Simulation summary

Compound & Space group & Case & Method & Remark & Result \\
\hline
amorphous Ga-Zn oxide (Ga:Zn = 1:5) & - & O atom (neighbours Ga at 1.82 Å (which has 4 O), Zn at 1.93 Å (4 O), Zn at 1.96 Å (3 O); 2.5 Å from the defect) at an O vacancy (charge 0; the missing O was bonded to 1 Ga and 3 Zn; nearest metals Zn at 1.5 Å, Zn at 1.6 Å, Zn at 1.6 Å, Ga at 2.6 Å and Zn at 3.2 Å) & LAK with a full core hole on r2SCAN geometries & such values missed their lab check; a learned potential made the glass & O K-edge NEXAFS onset shift referenced to the same atom without the defect -0.60 eV; O K-edge XAS centroid shift vs. the same atom in the defect-free structure 0.06 eV \\
hydroxylated Al₂O₃(0001) of the α phase, with 15.3 bridging OH groups per nm² & - & reaction O-H* + O-Al(acac)2* → (O)2Al(acac)* + Hacac (later ligand exchange; following O-H* + Al(acac)3 → O-Al(acac)2* + Hacac; the grafted Al is bonded to one O and two OH of the surface), simulation cell of area 1.37 nm² & RPBE//r2SCAN+rVV10 & not checked against measurements & E(separated products) − E(initial state) 0.30 eV; reaction energy to the separated products, at the best site found -0.13 eV; reaction energy to the bound products, pre-desorption 0.71 eV; energy required to desorb the gaseous product -0.41 eV \\
Cu(P(CH3)3) adsorbed on Al/Cu-terminated η2-CuAl(001) (axes b < c < a) & - & - & rev-vdW-DF2 & - & minimum Cu-Cu bond length between adsorbate and surface 2.44 angstrom; d(Cu_ads–Al_surf), shortest 2.46 angstrom; r(Cu–P) within the adsorbate 2.19 angstrom; r(C–P) within the adsorbate 1.83 angstrom \\
o-Hf₀.₅Zr₀.₅O₂(100)/a-SiO₂ heterostructure & - & added F atom (bonded to 1 Hf at 1.93 Å; 0.6 Å into the amorphous SiO2 from the interface) at an O vacancy with added 2 F (charge +1; spin moment 1 μB; at the interface) in a stack & HSE & one small model of the interface; the alloy is an ordered stand-in & ground-state IAO charge of F -0.50 e \\
wurtzite GaN & P63mc & Cd on Ga's site next to Si on Ga's site, charge 0, C1 symmetry, local vibrational mode: the 8th highest of 10 found about its light atoms, in a phonon gap & r²SCAN & the defect has a further local mode, which wasn't calculated & kinetic energy distribution (KED) fraction for the Si atom in the defect 0.42; squared amplitude of the normalised mass-weighted eigenvector on one N atom at a distance of 1.73 Å from the defect Si 0.11; kinetic energy distribution (KED) fraction for the more strongly contributing of 2 N atoms located 1.78 Å from the defect Si 0.08; fractional contribution to the mode kinetic energy from a Ga atom in the neighbourhood of the defect 0.07; squared amplitude of the normalised mass-weighted eigenvector on one N atom at a distance of 1.79 Å from the defect Si 0.06; kinetic energy distribution (KED) fraction for the more weakly contributing of 2 N atoms located 1.78 Å from the defect Si 0.05 \\
rhombohedrally stacked bilayer MoSi₂N₄ (AbBcBbA–BcCaCcB) & - & with +4% biaxial strain applied, stacking notation starts at the bottom, capitals mark anions & HSE06 on r2SCAN+rVV10 geometries & not checked against measurements & calculated energy gap 1.30 eV \\
RhAl & Pm-3m & Bi migration by the vacancy mechanism, on Al's site, paired with a vacancy of Al & r²SCAN & not checked against measurements & solute–vacancy binding energy (positive = attractive) 0.88 eV \\
HfS₂ monolayer on a polar CuGaP₂Se₆ monolayer & - & √3×√3 HfS₂ on the Cu-free side of the 1×1 polar layer, rotated 30°, polar layer strained to match and polarized away from the interface & optB86b-vdW & not checked against measurements; rough, as the gap is nearly or fully closed; the polarity is only the starting one, as the polar layer doesn't keep both; sensitive to the choice of valence shells & layer-layer binding energy 23.24 meV/Å²; interlayer separation measured between the facing planes of atoms 3.070 angstrom \\